Computed values

According to LDA, GeBi₄Te₇ [P-3m1, no. 164] (ε_biax = +3% in the (0001) plane, all other strains zero) has an electron band mass of 0.12 mₑ. Measurements on GeBi4Te7 (P-3m1) find an electron mass of 0.27 m_e (298 K, conductivity mass, strongly degenerate n-type, plasma-edge reflectivity).
According to GGA-PBEsol, ordered AlP₀.₅Sb₀.₅ [P3m1, no. 156] (-1.5% [11-20] uniaxial strain) (remark: doubtful: the gap is so narrow that the bands may be inverted) has an electron band mass of 0.17 mₑ.
At the LDA level, PbZnSe₂ [P3m1, no. 156] (remark: doubtful) shows an electron band mass of 0.41 mₑ.
At the r²SCAN level, antifluorite magnesium plumbide (remark: doubtful: the gap is so narrow that the bands may be inverted) shows an electron band mass of 0.22 mₑ. Experiment gives it an electron mass of 0.04 m_e.
At the GGA-PBEsol level, Ba₂LaNbO₆ [C2/m, no. 12] shows an electron band mass of 0.78 mₑ.
According to r²SCAN, gamma-Na₂Ti₃Cl₈ (remark: doubtful) has an electron band mass of 5.00 mₑ.
At the GGA-PBEsol level, ordered Si₀.₅Ge₂.₅N₄ [Pm, no. 6] shows an electron band mass of 0.29 mₑ.
At the GFN1-xTB (tight binding) level, ZrTi3O8 [P2/m] (-1.5% biaxial strain in the (100) plane) shows an electron band mass of 1.56 mₑ.
At the GGA-PBE level, cubic Hf3N4 [I-43d] (-2% biaxial strain in the (111) plane) shows an electron band mass of 0.39 mₑ.
According to rev-vdW-DF2, SnPtS₄ [P2/m, no. 10] has an electron band mass of 0.51 mₑ.
According to revPBE, Na₂TaNbO₆ [Amm2, no. 38] has an electron band mass of 2.42 mₑ.
According to r²SCAN, cadmium(II) sulfide (CdS) [P6₃mc, no. 186] (lattice parameters set to CdSe values) has an electron band mass of 0.14 mₑ. As measured, unstrained CdS (P63mc) has an electron mass of 0.21 m_e (average weighted mass).
According to GGA-PBE, Zn₆SeS₂Te₃ [P31m, no. 157] has an electron band mass of 0.11 mₑ.
According to GGA-PBE, K4ZnPAs [R3m] has an electron band mass of 0.25 mₑ.
According to r²SCAN, Al₂ZrO₅ [Cmcm, no. 63] has an electron band mass of 1.45 mₑ.
At the r²SCAN level, HfZrGe2O8 [I-4] shows an electron band mass of 0.92 mₑ.